Computed values

At the ωB97X-D3(BJ) level, gaseous BCl2(NMe3)⁺ (singlet, cation of: dichloro(trimethylamine)boron) shows a Hirshfeld charge on the B atom of 0.23 e, a Hirshfeld charge on each Cl atom of 0.05 e and a Hirshfeld charge on the trimethylamine ligand of 0.67 e.

At the DFT-r2SCAN level, the bcc-W(110)/B1-TiN(001)/bcc-W(110) trilayer with 6 atomic layers of TiN (bottom-to-top order, 15:12:15 commensurate interface supercell (surface cells per layer), max. strain 2.2%, layer-to-layer twist of close-packed rows 8°, then 8°) (remark: an idealized interface) shows an interlayer spacing (between the TiN and the upper W) of 2.09 Å, a shortest N-W distance (between the TiN and the upper W) of 2.12 Å and a shortest Ti-W distance (between the TiN and the upper W) of 2.65 Å.

At the HISS + transition-state theory with r2SCAN prefactors level, missing oxygen atom in a low-density amorphous InGaZnO4 network of 4.75 g/cm³ (S1 (168-atom structural model)) (remark: a learned potential made the glass; not checked against measurements) shows an activation energy of the defect's diffusivity (charge +2, 100 to 400 °C) of 1.63 eV and a log10 of the diffusivity's Arrhenius prefactor in cm²/s (charge +2, 100 to 400 °C) of -1.9.

According to DFT-r2SCAN, the 108 O atoms in a-In2O3 (undefected host, quenched structure no. 2) (remark: not checked against measurements; a learned potential made the glass) has a mean initial-state O 1s binding-energy shift (of the 45 bonded to 3 In, relative to the mean of all) of -0.23 eV and a mean initial-state O 1s binding-energy shift (of the 62 bonded to 4 In, relative to the mean of all) of 0.16 eV.

According to HSE06-D3(BJ) on r2SCAN+rVV10 geometries, one H2 molecule on free-standing monolayer 1H-WS2 with two S vacancies, one in each face and as close as they can be (at its physisorption site) (remark: the molecule can also react with the sheet) has a calculated gap between the filled and empty levels at Γ (in a periodic sheet of 79 atoms) of 1.82 eV.

At the scalar-relativistic CCSD(T) level, the isolated neutral Cr–Ga diatomic system (zero of energy at infinitely separated atoms, lowest electronic state obtained) (remark: not checked against measurements) shows an interaction energy (2.2 Å apart) of -0.545 eV and an interaction energy (2.4 Å apart) of -1.035 eV.

At the scalar-relativistic ωB97M-V level, an isolated pair of neutral Sb and Te atoms (lowest electronic state found, relative to the separate atoms) (remark: not checked against measurements) shows an interaction energy (0.8 Å apart) of 765.7 eV, an interaction energy (0.9 Å apart) of 488.1 eV, an interaction energy (1 Å apart) of 310.3 eV, an interaction energy (1.1 Å apart) of 199.6 eV, an interaction energy (1.2 Å apart) of 130.8 eV and an interaction energy (1.3 Å apart) of 87.15 eV.

According to rev-vdW-DF2, the reaction Rh(CH2CHCH2)* + H* → Rh* + CH3CHCH2* on Si-terminated MnP-type RhSi(011) (axes b < a < c) (remark: this method puts whole depositions too far uphill) has a reaction energy (each species adsorbed separately) of 0.77 eV.

At the HSE06 + Boltzmann transport with a constant mean free path level, YOsB2 [Pnma] (relaxed using the r2SCAN functional, b the shortest axis and c the longest) (remark: the same calculation in r2SCAN missed its lab check; a component's sign depends on the scattering that is assumed) shows an ordinary weak-field Hall coefficient at 295 K (negative if electron-like) (field along a) of -19.8 ×10⁻¹⁰ m³/C, an ordinary weak-field Hall coefficient at 295 K (negative if electron-like) (field along b) of 20.8 ×10⁻¹⁰ m³/C, an ordinary weak-field Hall coefficient at 295 K (negative if electron-like) (field along c) of 3.29 ×10⁻¹⁰ m³/C and an ordinary weak-field Hall coefficient at 295 K (negative if electron-like) (averaged over directions) of 1.44 ×10⁻¹⁰ m³/C.

According to DFT-r2SCAN, a suspended 0.57 nm diameter [010]-oriented nanowire of PtSi [Pnma] (6-atom Pt3Si3 repeat unit) has a share of the bulk's bonds lost in the ideal cut (bonds of up to 2.9 Å) of 42 % and a share of undercoordinated atoms in the ideal cut of 100 %.

According to HSE06 (partly with r2SCAN force constants) + T-matrix and Boltzmann transport, the oxygen monovacancy (V_O) in β-Ga2O3 [C2/m] (orientation-averaged, tetracoordinated oxygen site, charge-neutral) (remark: the same calculation in r2SCAN missed its lab check; a lower structure may have been missed; this charge state may not be the stable one) has a lattice thermal conductivity at 300 K (1e17 defects/cm³) of 16.2 W/(m K), a lattice thermal conductivity at 300 K (1e18 defects/cm³) of 16.2 W/(m K), a lattice thermal conductivity at 300 K (1e19 defects/cm³) of 15.9 W/(m K), a lattice thermal conductivity at 300 K (1e20 defects/cm³) of 13.7 W/(m K) and a lattice thermal conductivity at 300 K (1e21 defects/cm³) of 8.17 W/(m K).

According to rev-vdW-DF2//r2SCAN+rVV10, the reaction Sc (adatom) + Al (top layer) → Sc (top layer) + Al (adatom) (incorporation of an adatom) on adsorbate-free AlN(10-10) (1.23 nm² surface cell) (remark: not checked against measurements) has an incorporation energy (negative if favourable) of -0.54 eV.